PBE0-D3(BJ)/SMD//B3LYP-D4 gives the reaction of the SiO₂ model cluster Si(OSiH₃)(OH)F-OSiH₃ with two molecules of HF in water that breaks the Si–O bond (3 further explicit waters, etchant at 1 mol/L, its parts already together, associative path) (remark: this method missed its lab check) a Gibbs free energy of the product complex relative to the separated reactants at 25 °C of 18.0 kJ mol⁻¹.